Sr2Th4H13 in Pmm2
functional: DFT (r2SCAN)
modulus of rigidity (G): 37 GPa
E-modulus: 96 GPa

orthorhombic Ca3Lu2CrFe4C10 in No. 38
functional: DFT-PBEsol
modulus of rigidity (G): 76 GPa
E-modulus: 193 GPa

triclinic Fe4Mo2O9 in No. 2
functional: r²SCAN+U
modulus of rigidity (G): 79 GPa
E-modulus: 209 GPa

monoclinic BaSr6Ta4V2O21 in No. 5
functional: DFT (r2SCAN)
modulus of rigidity (G): 74 GPa
E-modulus: 188 GPa